Computed values

Ti33Ge2Si13 (F222), neutral Ti vacancy; DFT-r2SCAN; change in total supercell magnetisation on introducing a vacancy 0.26 μB
HfTi2N3 (C2/m, No. 12); DFT-r2SCAN; Young's modulus 440 GPa
KNaCdTe2 (Cmc21); r2SCAN+rVV10; ΔEf -1.0 eV per atom
V5W4S (Cmcm, No. 63); DFT-r2SCAN; volume 14 A^3/atom
Ta3Ni4Si2 (Cmcm, No. 63); DFT-r2SCAN; magnetic moment 0.3 μB per atom
LiMgCoO3 (C2/m, No. 12), (131) surface; HSE06, as a correction to r2SCAN+rVV10; ionization energy (HSE06) 6.06 eV; electron affinity (EA) from the HSE06 hybrid functional 1.78 eV
Gd2GaTaO7 (Imma); DFT-r2SCAN; bulk modulus 193 GPa
Cs3SeS4 (P-1, No. 2); r2SCAN+rVV10; bulk modulus 13 GPa